First-principles data

## α-cristobalite SiO2(101) with 4.9 × 10¹⁴ NH2 cm⁻², etch step (*O)2Si(OH)2 + H2O(g) → (*O)Si(OH)3 + *OH (H2O breaking the Si-O back bond; once the site has reacted with 1 H2O), in-plane cell area of 1.63 nm²
HSE06-D3(BJ)//r2SCAN+rVV10 with a ωB97M-V cluster correction results
remark: not checked against measurements; the surface is metastable, as it has a lower form
energy change on adsorption of the intact reactant (negative if bound): -0.48 eV
E(product) − E(separated reactants): 0.12 eV